DFT results

We ran r2SCAN+rVV10 on the (100) surface of Sr2AlBiO6 (I4/m) (8.3 Å film) and found that its γ_surf is 1.49 J/m².